Within r2SCAN meta-GGA, monoclinic Rb₂K₂Hg₂O (C2/m) is found to have an average Rb Bader charge of 0.72 e, an average K Bader charge of 0.70 e, an average Hg Bader charge of -0.67 e and an average O Bader charge of -1.50 e.
Within r2SCAN meta-GGA, rhombohedral Li₈USe₆ (R3̄) is found to have a formation energy relative to the convex hull of 9 meV per atom, a cohesion energy of 3.68 eV atom⁻¹, a density ρ of 4.24 g/cc and a DFT+SOC formation energy of -1.460 eV atom⁻¹.
monoclinic BaSr₇Mo₈O₂₄ (P2) was studied in r2SCAN+U, where its average volume per atom equals 12.9 Å^3/atom.
Within r2SCAN+rVV10, triclinic Ag₂GaTeSe₄ (P1) is found to have a minimum Ga–Se interatomic distance of 2.40 angstrom, a minimum Ag–Se interatomic distance of 2.55 angstrom and a minimum Te–Se interatomic distance of 2.60 angstrom.